First-principles data

Compound; Space group; System; Theory; Result
TaNi14Ga; P4/mmm; Mn substituting for Ni (site 1 of 5), 1 in 28; PET-OMat-S (machine-learned potential); substitution energy -0.70 eV
CrCo5Al4; P4/mmm, #123; (101) surface, 11.1 Å film; PBEsol; surface energy per unit area 3.09 J m-2